Computed values

delafossite CuAlO2 [R-3m] by r2SCAN => Fröhlich-model mass m* of valence-band holes 3.9 m_e, Fröhlich effective mass for electrons 0.82 m_e
Al2AsMnO8 [Cmmm] by r²SCAN+U => average second-order on-site IFC of Mn atoms 402 N/m, average second-order on-site IFC of Al atoms 258 N/m, average second-order on-site IFC of As atoms 423 N/m, average second-order on-site IFC of O atoms 271 N/m
sodium iron trifluoride [Cmcm] by r²SCAN+U => shortest Fe–F distance 2.03 angstrom, shortest Na–F distance 2.30 angstrom
GdOBr [P4/nmm] by HSE06 => high-frequency dielectric constant 4.03, optical refractive index 2.01, Δn 0.121, normal-incidence reflectivity from ε_∞ 0.112, α_el 7.32 Å³ per formula unit
AgC2FeO6 [R-3], temp. 600 K by r²SCAN+U => lattice component of thermal conductivity (κ_l) 1.8 W/(m K), isotopically pure lattice thermal conductivity 1.8 W/(m K), lattice thermal conductivity of a polycrystal with 100 nm grains 1.6 W/(m K), lattice thermal diffusivity 0.56 mm²/s, isochoric volumetric heat capacity 3.18 MJ/(m³ K), heat-capacity-weighted anharmonic linewidth (% of frequency) 5.4
potassium fluoroselenite [P21/m], free carriers (electrons) by r²SCAN + SOC => Seebeck coefficient at 300 K and a carrier concentration of 1e+18 cm⁻³ -655 uV/K, Seebeck coefficient at 300 K and a carrier concentration of 1e+19 cm⁻³ -456 uV/K, Seebeck coefficient at 300 K and a carrier concentration of 1e+20 cm⁻³ -261 uV/K, Seebeck coefficient at 300 K and a carrier concentration of 1e+21 cm⁻³ -100 uV/K
AlCuIn4Se8 [P-42m] by r²SCAN+rVV10 and r²SCAN => elastic modulus c11 53.4 GPa, elastic modulus c12 30.0 GPa, elastic modulus c13 30.6 GPa, elastic modulus c33 52.4 GPa, elastic modulus c44 26.9 GPa, elastic modulus c66 28.6 GPa
Si2Se [Cmcm] by r²SCAN+rVV10 => average second-order on-site IFC of Si atoms 229 N/m, average second-order on-site IFC of Se atoms 130 N/m
Gd3O24Y13 [C2] by r2SCAN => average second-order on-site IFC of Gd atoms 251 N/m, average second-order on-site IFC of Y atoms 244 N/m, average second-order on-site IFC of O atoms 161 N/m
CsTi2Cl7 [P21/m], at 300 K by r²SCAN+U+rVV10 => κ-weighted median phonon group velocity for transport along the least conductive direction 1.1 km/s, median lifetime of phonons carrying heat along the worst-conducting direction 7.2 ps
BaCO3 [Pmmn], electrons by HSE06 + SOC => Seebeck coefficient at 600 K and a carrier concentration of 1e+18 cm⁻³ -827 uV/K, Seebeck coefficient at 600 K and a carrier concentration of 1e+19 cm⁻³ -629 uV/K, Seebeck coefficient at 600 K and a carrier concentration of 1e+20 cm⁻³ -430 uV/K, Seebeck coefficient at 600 K and a carrier concentration of 1e+21 cm⁻³ -235 uV/K
Cu2ZnSiTe2S2 [C2], holes by r²SCAN + SOC (remark: The undoped crystal's own electrons and holes change the coefficient by 10 μV/K or more up to 10¹⁸ per cm³ at 900 K, and the second set's often at heavier doping and lower temperature too. Those values hang on the gap, and on giving electrons and holes the same relaxation time. r2SCAN usually makes a gap too narrow. HSE06 gives these bands a gap of 1.66 eV) => peak τ-scaled power factor σS²/τ at 300 K 19 ×10¹⁰ W/(m K² s), peak τ-scaled power factor σS²/τ at 600 K 45 ×10¹⁰ W/(m K² s), peak τ-scaled power factor σS²/τ at 900 K 63 ×10¹⁰ W/(m K² s)